DFT results

rhombohedral La2Ru2Zn15 in R-3m, No. 166 | r2SCAN | lightness (L*): 84 | CIELAB a*: 0.00 | CIELAB b* (+ yellow, − blue): 6 | CIE 1976 a,b chroma: 6
monoclinic Tl3RhO3 in P21/m, No. 11 | r2SCAN+rVV10 | lightness (L*): 63 | CIELAB a*: 0.00 | CIELAB b* (+ yellow, − blue): -1 | CIE 1976 a,b chroma: 1
hexagonal ZrNi4B in P6/mmm, No. 191 | r2SCAN | lightness (L*): 83 | CIELAB a*: 0.00 | CIELAB b* (+ yellow, − blue): 4 | CIE 1976 a,b chroma: 4
monoclinic Hf2ZnSi2 in C2/m, No. 12 | r2SCAN | lightness (L*): 77 | CIELAB a*: 0.00 | CIELAB b* (+ yellow, − blue): 2 | CIE 1976 a,b chroma: 2
rhombohedral Zr2Co3Ni in R-3m, No. 166 | r2SCAN | lightness (L*): 82 | CIELAB a*: 1 | CIELAB b* (+ yellow, − blue): 2 | CIE 1976 a,b chroma: 3
rhombohedral Sc5Al2 in R-3m, No. 166 | r2SCAN | lightness (L*): 79 | CIELAB a*: -1 | CIELAB b* (+ yellow, − blue): 4 | CIE 1976 a,b chroma: 4
monoclinic GaAlBi in P21/m, No. 11 | r2SCAN | lightness (L*): 88 | CIELAB a*: 3 | CIELAB b* (+ yellow, − blue): 2 | CIE 1976 a,b chroma: 4
orthorhombic TaNiSe3 in Ama2, No. 40 | r2SCAN+rVV10 | lightness (L*): 68 | CIELAB a*: 0.00 | CIELAB b* (+ yellow, − blue): 2 | CIE 1976 a,b chroma: 2
tetragonal La2AgAu3Ge4 in P-4m2, No. 115 | r2SCAN | lightness (L*): 78 | CIELAB a*: -1 | CIELAB b* (+ yellow, − blue): 0.00 | CIE 1976 a,b chroma: 1
orthorhombic Sc3ZrP4 in Cmmm, No. 65 | r2SCAN | lightness (L*): 69 | CIELAB a*: -3 | CIELAB b* (+ yellow, − blue): -2 | CIE 1976 a,b chroma: 4
tetragonal SrMgAgAu2 in I-4m2, No. 119 | r2SCAN | lightness (L*): 86 | CIELAB a*: -6 | CIELAB b* (+ yellow, − blue): 3 | CIE 1976 a,b chroma: 7
tetragonal Ca2ScRh5Si2 in P4/mbm, No. 127 | r2SCAN | lightness (L*): 74 | CIELAB a*: -1 | CIELAB b* (+ yellow, − blue): 9 | CIE 1976 a,b chroma: 9
monoclinic Mg2ZrTa3N6 in C2/m, No. 12 | r2SCAN | lightness (L*): 79 | CIELAB a*: -1 | CIELAB b* (+ yellow, − blue): 9 | CIE 1976 a,b chroma: 9
tetragonal BaAgInBi2 in I-4m2, No. 119 | r2SCAN+rVV10 | lightness (L*): 77 | CIELAB a*: -2 | CIELAB b* (+ yellow, − blue): -2 | CIE 1976 a,b chroma: 3
tetragonal CaZn2Ga2 in I4/mmm, No. 139 | r2SCAN | lightness (L*): 82 | CIELAB a*: -1 | CIELAB b* (+ yellow, − blue): 7 | CIE 1976 a,b chroma: 7
trigonal La2MgAu4Sn in P-3m1, No. 164 | r2SCAN | lightness (L*): 78 | CIELAB a*: 0.00 | CIELAB b* (+ yellow, − blue): 8 | CIE 1976 a,b chroma: 8
cubic AuAs2 in Pa-3, No. 205 | r2SCAN | lightness (L*): 80 | CIELAB a*: 0.00 | CIELAB b* (+ yellow, − blue): 0.00 | CIE 1976 a,b chroma: 1
orthorhombic Sr2RhPtZn in Imm2, No. 44 | r2SCAN | lightness (L*): 73 | CIELAB a*: 2 | CIELAB b* (+ yellow, − blue): 4 | CIE 1976 a,b chroma: 4
tetragonal YMg7 in I4/mmm, No. 139 | r2SCAN | lightness (L*): 89 | CIELAB a*: 1 | CIELAB b* (+ yellow, − blue): 0.00 | CIE 1976 a,b chroma: 1
Sr3Pt3Zn2 in Cmcm | r2SCAN | lightness (L*): 75 | CIELAB a*: 1 | CIELAB b* (+ yellow, − blue): 7 | CIE 1976 a,b chroma: 7
cubic Cr2GeS4 in Fd-3m, No. 227 | r2SCAN | lightness (L*): 62 | CIELAB a*: -2 | CIELAB b* (+ yellow, − blue): -2 | CIE 1976 a,b chroma: 3
cubic Ta3RhAl2C in Fd-3m, No. 227 | r2SCAN | lightness (L*): 77 | CIELAB a*: 4 | CIELAB b* (+ yellow, − blue): -1 | CIE 1976 a,b chroma: 4
tetragonal LaScP in P4/nmm, No. 129 | r2SCAN | lightness (L*): 68 | CIELAB a*: -1 | CIELAB b* (+ yellow, − blue): 10 | CIE 1976 a,b chroma: 10
cubic WAl12 in Im-3, No. 204 | r2SCAN | lightness (L*): 87 | CIELAB a*: 1 | CIELAB b* (+ yellow, − blue): -1 | CIE 1976 a,b chroma: 2